Calculated properties

La3Rh7Pd2 in No. 166 / r²SCAN, from the optical spectrum / plasma energy of the free electrons: 3.29 eV
Cu3Au-type TiIr3 / r²SCAN, from the optical spectrum / plasma energy of the free electrons: 6.04 eV